| Crystal | Space group | Functional | Result |
|---|---|---|---|
| orthorhombic Ba3Au4 | Cmcm, No. 63 | DFT (r2SCAN) | nearest neighbours (Au–Au) 3.05 Å; nearest neighbours (Ba–Au) 3.30 Å |
| monoclinic Na2Ag2NpS4 | C2/m, No. 12 | DFT (r2SCAN) | nearest neighbours (Ag–S) 2.48 Å; nearest neighbours (Np–S) 2.72 Å; nearest neighbours (Na–S) 2.86 Å |
| rhombohedral Y4Ag3Ga | R-3m, No. 166 | DFT (r2SCAN) | nearest neighbours (Y–Ag) 3.11 Å; nearest neighbours (Y–Ga) 3.12 Å |
| tetragonal EuZnSb2 | P4/nmm, No. 129 | r²SCAN+rVV10 | nearest neighbours (Zn–Sb) 2.75 Å; nearest neighbours (Sb–Sb) 3.09 Å; nearest neighbours (Eu–Sb) 3.31 Å |
| YNi4Ge | Cmmm | DFT (r2SCAN) | nearest neighbours (Ni–Ge) 2.41 Å; nearest neighbours (Y–Ni) 2.77 Å |
| cubic CaMg2In | F-43m, No. 216 | DFT (r2SCAN) | nearest neighbours (Ca–In) 3.18 Å; nearest neighbours (Ca–Mg) 3.18 Å; nearest neighbours (Mg–Mg) 3.18 Å |
| monoclinic Sc2Au4Zn3 | C2/m, No. 12 | DFT (r2SCAN) | nearest neighbours (Au–Zn) 2.58 Å; nearest neighbours (Sc–Au) 2.79 Å |
| monoclinic Ho4Ni11In20 | C2/m, No. 12 | DFT (r2SCAN) | nearest neighbours (Ni–Ni) 2.58 Å; nearest neighbours (Ni–In) 2.61 Å; nearest neighbours (Ho–Ni) 3.09 Å; nearest neighbours (Ho–In) 3.13 Å |
| rhombohedral VHTe2 | R3m, No. 160 | r²SCAN+rVV10 | nearest neighbours (V–H) 1.99 Å; nearest neighbours (H–Te) 2.71 Å; nearest neighbours (V–Te) 2.72 Å |
| triclinic C24H28B2CaN16O2 | P-1, No. 2 | r²SCAN+rVV10 | nearest neighbours (O–H) 0.99 Å; nearest neighbours (C–H) 1.08 Å; nearest neighbours (C–N) 1.32 Å; nearest neighbours (B–N) 1.54 Å; nearest neighbours (Ca–O) 2.31 Å |
| monoclinic RbUO3I | P21/m, No. 11 | r²SCAN+rVV10 | nearest neighbours (U–O) 1.81 Å; nearest neighbours (Rb–O) 2.79 Å; nearest neighbours (O–I) 3.26 Å |
| cubic ScUF6 | Fm-3m, No. 225 | r²SCAN+U | nearest neighbours (Sc–F) 2.02 Å; nearest neighbours (U–F) 2.33 Å |
| monoclinic CdHCl3 | P21/m, No. 11 | r²SCAN+rVV10 | nearest neighbours (H–Cl) 1.32 Å; nearest neighbours (Cd–Cl) 2.57 Å |
| cubic Gd4PdGa12 | Im-3m, No. 229 | DFT (r2SCAN) | nearest neighbours (Pd–Ga) 2.57 Å; nearest neighbours (Ga–Ga) 2.77 Å; nearest neighbours (Gd–Ga) 3.05 Å |
| tetragonal BaAu2O2 | I41/amd, No. 141 | DFT (r2SCAN) | nearest neighbours (Au–O) 2.03 Å; nearest neighbours (Ba–O) 2.61 Å |
| orthorhombic Rb2VO3 | Cmcm, No. 63 | r²SCAN+U | nearest neighbours (V–O) 1.71 Å; nearest neighbours (Rb–O) 2.86 Å |
| ZrNiAl-type ScRuSi | - | DFT (r2SCAN) | nearest neighbours (Ru–Si) 2.41 Å; nearest neighbours (Sc–Si) 2.69 Å |
| cubic VMnAl2 | F-43m, No. 216 | DFT (r2SCAN) | nearest neighbours (Mn–Al) 2.62 Å; nearest neighbours (V–Al) 2.62 Å; nearest neighbours (V–Mn) 2.62 Å |
| rhombohedral Mo2GaC | R3m, No. 160 | DFT (r2SCAN) | nearest neighbours (Mo–C) 2.11 Å; nearest neighbours (Mo–Ga) 2.73 Å |
| monoclinic Ca3Ag(CO3)4 | C2, No. 5 | DFT (r2SCAN) | nearest neighbours (C–O) 1.27 Å; nearest neighbours (Ca–O) 2.30 Å; nearest neighbours (Ag–O) 2.38 Å |
| monoclinic Ta2TeSe2 | C2/m, No. 12 | r²SCAN+rVV10 | nearest neighbours (Ta–Se) 2.56 Å; nearest neighbours (Ta–Te) 2.80 Å |
| orthorhombic Mg2MnNpO8 | Cmmm, No. 65 | DFT (r2SCAN) | nearest neighbours (Mn–O) 1.78 Å; nearest neighbours (Np–O) 1.92 Å; nearest neighbours (Mg–O) 2.03 Å |
| Ti3GaO | Cmcm | DFT (r2SCAN) | nearest neighbours (Ti–O) 2.10 Å; nearest neighbours (Ti–Ga) 2.64 Å |
| monoclinic Mg2TaVO6 | P21/m, No. 11 | r²SCAN+U | nearest neighbours (Ta–O) 1.95 Å; nearest neighbours (V–O) 2.00 Å; nearest neighbours (Mg–O) 2.01 Å |